Calculated properties

Task: estimate the r2SCAN result for LiPm2IrO6 [P21/c].
Answer: closest Ir–O contact distance 1.93 Å, closest Li–O contact distance 2.03 Å and closest Pm–O contact distance 2.33 Å